Within LAK on r2SCAN geometries, a Ga atom (bonded to 4 O at 1.85 to 1.91 Å) (the lower in coupling of 2 such) in a-In–Ga–Zn–O with cation ratio In:Ga:Zn = 1:2:1 (no defects, quench #5) (remark: such values missed their lab check; a learned potential made the glass) is found to have a ⁷¹Ga quadrupole coupling C_Q (eQV_zz/h) of 20.1 MHz.

A Ga atom (bonded to 4 O; 2.43 Å from the defect) at interstitial H (charge -1; as a hydroxyl; nearest metals Ga at 2.4 Å, Ga at 2.6 Å, Zn at 2.7 Å, Ga at 2.8 Å and Ga at 2.8 Å) in amorphous Ga-Zn mixed oxide with a molar Ga-to-Zn ratio of 1:1 was studied in DFT (r2SCAN) (remark: such values missed their lab check; a learned potential made the glass; metals trap two of the electrons), where its ⁷¹Ga quadrupole coupling C_Q (eQV_zz/h) equals 19.8 MHz and its asymmetry η_Q of the quadrupole coupling tensor equals 0.45.

Within DFT (r2SCAN), a Ga atom (bonded to 4 O; 3.45 Å from the defect) at an O vacancy (charge +2; the missing O was bonded to 2 Ga and 1 Zn; nearest metals Ga at 2.3 Å, Zn at 2.4 Å, Ga at 2.6 Å, Ga at 3.5 Å and Ga at 3.6 Å) in a-In–Ga–Zn–O with cation ratio In:Ga:Zn = 1:4:1 (remark: such values missed their lab check; a learned potential made the glass) is found to have a ⁷¹Ga quadrupole coupling C_Q (eQV_zz/h) of -20.0 MHz and an asymmetry η_Q of the quadrupole coupling tensor of 0.89.

A Ga atom (bonded to 5 O; 3.61 Å from the defect) at interstitial H (charge +1; as a hydroxyl; nearest metals Ga at 2.5 Å, In at 2.7 Å, In at 2.7 Å, Ga at 2.8 Å and In at 3.1 Å) in amorphous In-Ga mixed oxide with a molar In-to-Ga ratio of 1:1 was studied in DFT (r2SCAN) (remark: such values missed their lab check; a learned potential made the glass; the sign means little, as η is near 1), where its ⁷¹Ga quadrupole coupling C_Q (eQV_zz/h) equals 14.0 MHz and its asymmetry η_Q of the quadrupole coupling tensor equals 0.99.

Within HSE06 on r2SCAN geometries, a Ga atom (neighbours O at 1.83, 1.86, 1.87 and 1.89 Å; nearest metal Ga at 3.07 Å; 1.77 Å from the defect) at an O vacancy (charge +2; the missing O was bonded to 3 In and 1 Ga; nearest metals Ga at 1.8 Å, In at 2.1 Å, In at 2.1 Å, In at 2.6 Å and Ga at 3.8 Å) in amorphous In-Ga mixed oxide with a molar In-to-Ga ratio of 2:1 (remark: such values missed their lab check; a learned potential made the glass; includes a lasting rearrangement of the glass) is found to have a ⁷¹Ga quadrupole coupling C_Q (eQV_zz/h) of -18.3 MHz and an asymmetry η_Q of the quadrupole coupling tensor of 0.79.

A Ga atom (bonded to 4 O at 1.80 to 1.90 Å) in amorphous Ga-Zn oxide (Ga:Zn = 2:1) (defect-free, quenched sample 3) was studied in r2SCAN with semicore states (remark: such values missed their lab check; a learned potential made the glass), where its ⁷¹Ga quadrupole coupling C_Q (eQV_zz/h) equals 17.7 MHz.

A Ga atom (with a share of the trapped electrons; neighbours O at 1.91, 1.92 and 2.02 Å; nearest metal Zn at 2.54 Å; 1.55 Å from the defect) at an O vacancy with one H 2.7 Å away (charge -1; as H on metal; the missing O was bonded to 1 In, 1 Ga and 1 Zn; the metals nearest to the vacant site are Ga at 1.6 Å, Zn at 1.7 Å, In at 2.3 Å, Zn at 3.2 Å and Zn at 3.7 Å) in a-In–Ga–Zn–O with cation ratio In:Ga:Zn = 5:1:6 was studied in DFT (r2SCAN) (remark: such values missed their lab check; a learned potential made the glass; it may ionize in a larger cell; metals trap two of the electrons, and in HSE06 such forms are almost never as stable as charge +1), where its ⁷¹Ga quadrupole coupling C_Q (eQV_zz/h) equals -26.1 MHz and its asymmetry η_Q of the quadrupole coupling tensor equals 0.84.

Within HSE06 on r2SCAN geometries, a Ga atom (bonded to 4 O; 3.77 Å from the defect) at an O vacancy holding two H (charge 0; as two H on metals; the missing O was bonded to 1 In, 2 Ga and 1 Zn; nearest metals Ga at 1.7 Å, Zn at 1.8 Å, In at 2.2 Å, Ga at 3.1 Å and In at 3.7 Å) in a-In–Ga–Zn–O with cation ratio In:Ga:Zn = 2:1:1 (remark: such values missed their lab check; a learned potential made the glass) is found to have a ⁷¹Ga quadrupole coupling C_Q (eQV_zz/h) of 16.6 MHz.